Fe3Co4NiB4 (space group Cmm2), Mn-on-Fe substitution (Mn_Fe) (next to 4 B, 8 Co, 1 Fe and 2 Ni), substitution level 1/9 / r²SCAN / lattice constant a 4.152 Å / lattice constant b 7.210 Å / lattice constant c 7.072 Å / mean distance from the doped site to its 15 nearest neighbours 2.478 Å / change in volume per atom 0.410 %
CoAu3Al6(11-20) (space group P3m1), 4.2 Å slab / DFT-LDA / work function 4.8 eV